Simulation summary

## FeSi (P21/c), +0.8% uniaxial strain along [100]
PBEsol results
density of states within about 0.2 eV of the Fermi level: 0.922 states/eV per atom
spin polarisation near the Fermi level: -23.29 %
largest spin moment on one atom: 0.799 μB
energy relative to the unstrained cell: 0.832 meV/atom
uniaxial stress, positive in tension: 2.895 GPa

## Ta2NbIr3In3 (Amm2)
SCAN results
density of states within about 0.2 eV of the Fermi level: 0.376 states/eV per atom

## Sc₂MnNi₃ (No. 65)
LDA results
density of states within about 0.2 eV of the Fermi level: 0.750 states/eV per atom
spin polarisation near the Fermi level: -25.53 %
largest spin moment on one atom: 3.200 μB

## Ge3S4Te2 (P3m1), +1% biaxial strain in the (0001) plane
PBEsol+D3 results
density of states within about 0.2 eV of the Fermi level: 0.526 states/eV per atom

## CTe₂ (No. 164)
LDA results
density of states within about 0.2 eV of the Fermi level: 0.630 states/eV per atom
mean Fermi velocity: 6.695 10⁵ m/s

## CrGa₂S₄ (No. 164)
r²SCAN+rVV10 results
density of states within about 0.2 eV of the Fermi level: 0.520 states/eV per atom
spin polarisation near the Fermi level: 76.83 %
largest spin moment on one atom: 3.497 μB

## Mn₆Ga₂Al (No. 12)
PBEsol results
remark: doubtful
density of states within about 0.2 eV of the Fermi level: 1.041 states/eV per atom
spin polarisation near the Fermi level: 14.46 %
largest spin moment on one atom: 0.892 μB

## PtCo₃Pd (No. 44)
HISS results
density of states within about 0.2 eV of the Fermi level: 0.299 states/eV per atom
spin polarisation near the Fermi level: -32.45 %
largest spin moment on one atom: 2.400 μB

## NiAuPd3Ga (P-6m2)
LAK results
density of states within about 0.2 eV of the Fermi level: 0.430 states/eV per atom

## ZrPtGe₂ (No. 129)
r2SCAN results
density of states within about 0.2 eV of the Fermi level: 0.480 states/eV per atom

## V2W3Sn (Cmmm)
PBEsol results
density of states within about 0.2 eV of the Fermi level: 0.631 states/eV per atom

## LuV2O6 (C2/m)
PBEsol results
density of states within about 0.2 eV of the Fermi level: 0.488 states/eV per atom
spin polarisation near the Fermi level: 99.94 %
largest spin moment on one atom: 0.496 μB

## Ti₂Rh (No. 139), -1.5% uniaxial strain along [001]
MS-PBEl results
density of states within about 0.2 eV of the Fermi level: 0.440 states/eV per atom
mean Fermi velocity: 4.170 10⁵ m/s
energy relative to the unstrained cell: 2.241 meV/atom
uniaxial stress, positive in tension: -2.898 GPa

## Ni₃Ir (No. 71)
r2SCAN results
density of states within about 0.2 eV of the Fermi level: 1.574 states/eV per atom
mean Fermi velocity: 2.205 10⁵ m/s

## AuCd₂ (No. 71)
LDA (VWN) results
density of states within about 0.2 eV of the Fermi level: 0.294 states/eV per atom
mean Fermi velocity: 12.58 10⁵ m/s

## La4CoPdN4 (Cmmm)
PBEsol results
density of states within about 0.2 eV of the Fermi level: 0.422 states/eV per atom
spin polarisation near the Fermi level: -61.72 %
largest spin moment on one atom: 1.268 μB

## Fe₂CrCSn (No. 123), +1% biaxial strain in the (001) plane
rVV10 results
density of states within about 0.2 eV of the Fermi level: 0.760 states/eV per atom
spin polarisation near the Fermi level: -29.05 %
largest spin moment on one atom: 1.465 μB
magnetocrystalline anisotropy (positive for an easy axis): 0.067 meV/atom
magnetocrystalline anisotropy per volume (positive for an easy axis): 0.877 MJ/m³
orbital moment of the most magnetic element: 0.033 μB

## TaIr (No. 63)
HSE03 results
density of states within about 0.2 eV of the Fermi level: 0.416 states/eV per atom
mean Fermi velocity: 3.740 10⁵ m/s
shear modulus (Hill average): 116.3 GPa
Young's modulus (Hill average): 306.8 GPa
Poisson's ratio (Hill average): 0.319
longitudinal speed of sound in a polycrystal: 4.802 km/s

## full-Heusler ZrCo2Ga (Fm-3m), +2% biaxial strain in the (001) plane
r2SCAN results
density of states within about 0.2 eV of the Fermi level: 0.401 states/eV per atom
mean Fermi velocity: 3.650 10⁵ m/s
spin polarisation near the Fermi level: 68.65 %
largest spin moment on one atom: 0.831 μB
energy relative to the unstrained cell: 7.470 meV/atom
mean in-plane stress, positive in tension: 4.825 GPa

## CuZnO2 (I41/amd)
LDA results
density of states within about 0.2 eV of the Fermi level: 0.685 states/eV per atom
largest spin moment on one atom: 0.000 μB

## Ir₂Co₃PtAl₂ (No. 47)
HISS results
density of states within about 0.2 eV of the Fermi level: 0.225 states/eV per atom
spin polarisation near the Fermi level: -20.82 %
largest spin moment on one atom: 2.188 μB

## Ag₄Au₄Al (No. 8), -1% biaxial strain in the (001) plane
r2SCAN results
density of states within about 0.2 eV of the Fermi level: 0.274 states/eV per atom
energy relative to the unstrained cell: 0.958 meV/atom
mean in-plane stress, positive in tension: -0.795 GPa

## In₅N₄P (No. 160), +1% uniaxial strain along [11-20]
PBEsol results
density of states within about 0.2 eV of the Fermi level: 0.061 states/eV per atom
energy relative to the unstrained cell: 0.601 meV/atom
uniaxial stress, positive in tension: 1.185 GPa

## rock-salt HgSe, at 4.5 GPa
mBEEF results
density of states within about 0.2 eV of the Fermi level: 0.483 states/eV per atom
mean Fermi velocity: 6.927 10⁵ m/s

## Nb₃Mo₂Al (No. 123)
MGGAC results
density of states within about 0.2 eV of the Fermi level: 0.521 states/eV per atom

## NbCuTe₂ (No. 11)
PBEsol results
density of states within about 0.2 eV of the Fermi level: 0.335 states/eV per atom

## Mg₂Cu (No. 225)
LDA results
density of states within about 0.2 eV of the Fermi level: 0.442 states/eV per atom
mean Fermi velocity: 9.997 10⁵ m/s
energy relative to the P-3m1 structure: 15.65 meV/atom

## Ge₇C (No. 215)
TPSS results
density of states within about 0.2 eV of the Fermi level: 0.084 states/eV per atom

## NiPtCuAl₅ (No. 99)
PBEsol results
density of states within about 0.2 eV of the Fermi level: 0.349 states/eV per atom

## BaCu₂P₂ (No. 139), +3.6% biaxial strain in the (100) plane, other dimensions held
r2SCAN results
density of states within about 0.2 eV of the Fermi level: 0.529 states/eV per atom
energy relative to the unstrained cell: 23.70 meV/atom
mean in-plane stress, positive in tension: 5.269 GPa

## Y₃Ir (No. 63), at 8 GPa
r²SCAN+rVV10 results
density of states within about 0.2 eV of the Fermi level: 0.895 states/eV per atom

## Mg₂PdAl (No. 123), -3.6% uniaxial strain along [100]
r2SCAN results
density of states within about 0.2 eV of the Fermi level: 0.310 states/eV per atom
mean Fermi velocity: 9.742 10⁵ m/s
energy relative to the unstrained cell: 1.957 meV/atom
uniaxial stress, positive in tension: -0.880 GPa